Calculated properties

PBEsol run on TlAsF6 (space group R-3m) (remark: without LO-TO splitting) finished: highest zone-center phonon = 642 cm⁻¹